- reaction Ti(N(CH3)2)3(Cp)* → Ti(cyclo[CCHCHCHCH])(N(CH3)2)3* + H* on Si-terminated C54-TiSi2(111) precovered with 8.8 Cl per nm², 1.82 nm² cell: harmonic transition-state theory on RPBE//rev-vdW-DF2 (remark: the surface itself rearranges; counts from the reactant's rearranged layer; the top may be too high, as its layer is in a higher form than the reactant's; may include a further rebuilding of the surface; may be too fast, as any rise to the separated fragments isn't counted) log10(reaction probability per collision from the gas) at 300 °C, site blocking by the layer ignored -37.0
- the reaction Ir(MeCp)(cod)* → Ir(MeCp)* + cod* on Ir(111) precovered with 5.0 O per nm², 1.61 nm² cell, cod: 1,5-cyclooctadiene: optB88-vdW//rev-vdW-DF2 (remark: the same calculation in rev-vdW-DF2 missed its lab check on clean surfaces' barriers; the barrier may be too high, as the path starts above the reactants' lowest state; DFT didn't follow the whole path; the clean surface's value is doubtful) ΔΔE_TS (covered − clean, each vs. gas phase) 0.34 eV